LAK on r2SCAN geometries gives an O atom (neighbours Ga at 1.99 Å (which has 5 O), Ga at 2.15 Å (6 O), In at 2.22 Å (6 O), In at 2.28 Å (5 O); 2.72 Å from the defect) at an O vacancy (charge +1; the missing O was bonded to 3 In and 1 Zn; nearest metals In at 2.1 Å, Zn at 2.2 Å, In at 2.6 Å, In at 3.1 Å and In at 3.3 Å) in a-InGaZnO4 model prepared by cooling at 3 K/ps (remark: a learned potential made the glass; it may ionize in a larger cell; this form is never the stable one in HSE06) an integrated s spin density within the atom's PAW sphere of 0.006 electrons and a np↑ − np↓ within the atomic PAW sphere of 0.030 electrons.

HSE06 on r2SCAN geometries gives an In atom (neighbours O at 2.11, 2.13, 2.15, 2.20 and 2.34 Å; nearest metal Ga at 2.96 Å; 2.34 Å from the defect) at an O vacancy (charge +1; the missing O was bonded to 4 In; nearest metals In at 1.9 Å, In at 2.3 Å, In at 2.5 Å, In at 2.7 Å and In at 3.6 Å) in amorphous 2:1:1 indium-gallium-zinc oxide (remark: a learned potential made the glass; this form is never the stable one in HSE06) an integrated s spin density within the atom's PAW sphere of 0.013 electrons, a np↑ − np↓ within the atomic PAW sphere of 0.014 electrons and a spin-up minus spin-down d occupation in the atom's PAW sphere of 0.006 electrons.